Calculated properties

[SevenNet-0 (machine-learned potential)] TiVO4 (P21/c): average volume per atom = 10.6 Å3/atom
[LDA] hexagonal WMoSe4 (P-6m2, #187), +0.75% isotropic strain within the (0001) plane: average volume per atom = 19.6 Å3/atom